Calculated properties

Calculations on monoclinic MoP2 (#12) (-3% biaxial strain in the (001) plane) with WC yield an energy relative to the unstrained cell of 31.73 meV/atom and a mean in-plane stress, positive in tension of -12.39 GPa. With PBEsol, we obtain for tetragonal FMg2N (#141) (-1% biaxial strain in the (110) plane) an energy relative to the unstrained cell of 1.951 meV/atom and a mean in-plane stress, positive in tension of -2.554 GPa. With PBEsol, we obtain for tetragonal Al3InSb4 (#121) (-1% biaxial strain in the (100) plane) an energy relative to the unstrained cell of 1.445 meV/atom and a mean in-plane stress, positive in tension of -0.770 GPa. With r2SCAN, we obtain for monoclinic Ge3Si3Sn2 (#6) (+2% uniaxial strain along [001]) an energy relative to the unstrained cell of 3.922 meV/atom and a uniaxial stress, positive in tension of 2.498 GPa. Calculations on orthorhombic AgCo2Zr2 (#71) (-0.75% biaxial strain in the (001) plane) with EAM (force field) (remark: doubtful: it relaxed to a cell whose proportions differ from the given one's by over 8%) yield an energy relative to the unstrained cell of 0.908 meV/atom and a mean in-plane stress, positive in tension of -1.174 GPa. Calculations on monoclinic Li2O3Pt (#12) (+2.25% uniaxial strain along [100], other dimensions held) with PET-OMAD-S (machine-learned potential) yield an energy relative to the unstrained cell of 2.940 meV/atom and a uniaxial stress, positive in tension of 4.541 GPa. Calculations on orthorhombic CsCuS (#63) (+1.2% uniaxial strain along [010]) with PBEsol yield an energy relative to the unstrained cell of 0.362 meV/atom and a uniaxial stress, positive in tension of 0.296 GPa. Calculations on orthorhombic BaO2Zn (#63) (-1.5% biaxial strain in the (001) plane, other dimensions held) with r2SCAN yield an energy relative to the unstrained cell of 6.468 meV/atom and a mean in-plane stress, positive in tension of -4.395 GPa. Calculations on rhombohedral RbScTe2 (#166) (-1% uniaxial strain along [1-100]) with r2SCAN yield an energy relative to the unstrained cell of 0.506 meV/atom and a uniaxial stress, positive in tension of -0.473 GPa. With MEAM (force field), we obtain for cubic Pt3V (#221) (-1.5% uniaxial strain along [001]) an energy relative to the unstrained cell of 1.624 meV/atom and a uniaxial stress, positive in tension of -2.589 GPa. With PBEsol, we obtain for monoclinic As4NbTa (#8) (+3% uniaxial strain along [001], other dimensions held) an energy relative to the unstrained cell of 13.15 meV/atom and a uniaxial stress, positive in tension of 7.694 GPa. With r2SCAN+D3(BJ)-ATM+SOC, we obtain for trigonal KLuSe2 (#164) (+2% biaxial strain in the (10-10) plane) an energy relative to the unstrained cell of 6.023 meV/atom and a mean in-plane stress, positive in tension of 1.687 GPa. Calculations on orthorhombic AlAs3Ga3P (#25) (+3% biaxial strain in the (001) plane, other dimensions held) with PBEsol yield an energy relative to the unstrained cell of 19.42 meV/atom and a mean in-plane stress, positive in tension of 4.401 GPa. With rigid-ion Morse (force field), we obtain for rock salt CaO (+1.8% shear strain between [110] and [001]) an energy relative to the unstrained cell of 0.627 meV/atom and a shear stress of 0.821 GPa. With SevenNet-l3i5+D3(BJ) (machine-learned potential), we obtain for monoclinic CaMg5Se6 (#12) (-0.5% biaxial strain in the (100) plane) an energy relative to the unstrained cell of 0.386 meV/atom and a mean in-plane stress, positive in tension of -0.602 GPa. With PET-OMat-S+D3(BJ) (machine-learned potential), we obtain for trigonal AlAs3Bi3In5 (#156) (-1% uniaxial strain along [11-20]) an energy relative to the unstrained cell of 0.498 meV/atom and a uniaxial stress, positive in tension of -0.478 GPa. Calculations on Hf2SnS4Se2 (P-3m1) (+5.4% shear strain between [0001] and [1-100]) with vdW-DF yield an energy relative to the unstrained cell of 0.939 meV/atom and a shear stress of 0.203 GPa. Calculations on 2H-SiC (P63mc) (+0.8% uniaxial strain along [1-100]) with r2SCAN yield an energy relative to the unstrained cell of 1.024 meV/atom and a uniaxial stress, positive in tension of 4.053 GPa. Calculations on CdPtSn2O6 (Cmmm) (+1.5% uniaxial strain along [001], other dimensions held) with HSE06 yield an energy relative to the unstrained cell of 2.630 meV/atom and a uniaxial stress, positive in tension of 4.464 GPa. Calculations on trigonal ClCsO6Ti (#149) (+2.4% biaxial strain in the (0001) plane, other dimensions held) with r2SCAN-L yield an energy relative to the unstrained cell of 11.41 meV/atom and a mean in-plane stress, positive in tension of 5.227 GPa. Calculations on MgLiCuSnS4 (I-4) (+3% biaxial strain in the (001) plane, other dimensions held) with SevenNet-l3i5 (machine-learned potential) yield an energy relative to the unstrained cell of 11.57 meV/atom and a mean in-plane stress, positive in tension of 2.654 GPa. With PET-MAD-S 1.6+D3(BJ) (machine-learned potential), we obtain for RaMgPH (P3m1) (-0.5% biaxial strain in the (0001) plane) an energy relative to the unstrained cell of 0.270 meV/atom and a mean in-plane stress, positive in tension of -0.387 GPa. Calculations on In4Sb3P (Cm) (+1% uniaxial strain along [001]) with HSE06 yield an energy relative to the unstrained cell of 0.747 meV/atom and a uniaxial stress, positive in tension of 0.619 GPa. With MEAM (force field), we obtain for tetragonal FePd (#141) (-0.5% biaxial strain in the (001) plane) an energy relative to the unstrained cell of 0.301 meV/atom and a mean in-plane stress, positive in tension of -0.720 GPa. Calculations on Mg2HgZn5Se8 (P3m1) (+3% uniaxial strain along [11-20], other dimensions held) with PBEsol yield an energy relative to the unstrained cell of 5.622 meV/atom and a uniaxial stress, positive in tension of 2.443 GPa. With PBEsol, we obtain for ZnO (P42/mnm) (+0.8% uniaxial strain along [001]) an energy relative to the unstrained cell of 0.261 meV/atom and a uniaxial stress, positive in tension of 0.921 GPa. With r2SCAN, we obtain for Sr2SnO2SeS (Cm) (+1% biaxial strain in the (100) plane) an energy relative to the unstrained cell of 1.473 meV/atom and a mean in-plane stress, positive in tension of 1.117 GPa. Calculations on rhombohedral GeSn (#166) (+2% biaxial strain in the (0001) plane, other dimensions held) with PET-OMat-S (machine-learned potential) yield an energy relative to the unstrained cell of 7.133 meV/atom and a mean in-plane stress, positive in tension of 1.766 GPa. Calculations on tetragonal LiO (#136) (-1.6% uniaxial strain along [100]) with AM05 yield an energy relative to the unstrained cell of -0.193 meV/atom and a uniaxial stress, positive in tension of 0.315 GPa. Calculations on rhombohedral O12WY6 (#148) (+2.4% uniaxial strain along [0001]) with PET-MAD-S 1.6 (machine-learned potential) yield an energy relative to the unstrained cell of 4.843 meV/atom and a uniaxial stress, positive in tension of 4.665 GPa. Calculations on zinc blende BP (#216) (-3% biaxial strain in the (110) plane) with r2SCAN yield an energy relative to the unstrained cell of 31.66 meV/atom and a mean in-plane stress, positive in tension of -15.05 GPa. Calculations on hexagonal B2Rh3Sc (#191) (+1.5% shear strain between [0001] and [1-100]) with PET-OMAD-S (machine-learned potential) yield an energy relative to the unstrained cell of 0.924 meV/atom and a shear stress of 1.616 GPa.